Calculated properties

When Au2Sb4Te3 [P-3m1] is calculated with r2SCAN, from the optical spectrum, the plasma energy of the free electrons is 5.30 eV.

When PtGaAl [F-43m] (wavelength: 800, thickness: 10) is calculated with PBE, from the optical spectrum, the plasma energy of the free electrons is 8.00 eV.

When CaMg2Hg [Cmcm] is calculated with r2SCAN, from the optical spectrum, the plasma energy of the free electrons is 4.91 eV.

When LuTe [P63/mmc] is calculated with r2SCAN+rVV10, from the optical spectrum, the plasma energy of the free electrons is 2.73 eV.